Computed values

Hf$_{2}$Si$_{2}$O$_{5}$N$_{2}$ in non-crystalline form, reaction Hf-N + H2 → Hf-H + H-N of one molecule with one Hf-N bond, at one 2.05 Å bond picked for a low transition state, with the attacked Hf bonded to 4 O and 1 N, and the leaving N to 1 Si and 2 Hf at angles of 99° and 122° to the bond, before the molecule comes; r2SCAN+rVV10 (remark: a learned potential made the glass); Bader charge on the attacked Hf atom 2.61 e; Bader charge of the leaving nitrogen -1.95 e
COOH* → CO$_{2}$* + H* on Si-terminated HfSi(210) (b < c < a); rev-vdW-DF2; transition-state O–H bond length for the bond being broken 1.31 Å; magnitude of the imaginary frequency at the transition state in the rigid-slab approximation 1402 cm^-1; total net Bader charge of the adsorbed species in the TS geometry -1.55 e; ZPE correction to E$_{a}$,fwd -0.16 eV